{"compound": "rhombohedral B2NP", "space_group": "R3m", "method": "DFT-PBE", "lowest Γ-point phonon frequency excluding acoustic modes (imaginary reported as negative) [cm^-1]": 301.8}
{"compound": "PtCuAl2", "space_group": "P-3m1", "method": "PET-OMAD-S (machine-learned potential)", "lowest Γ-point phonon frequency excluding acoustic modes (imaginary reported as negative) [cm^-1]": 127.7}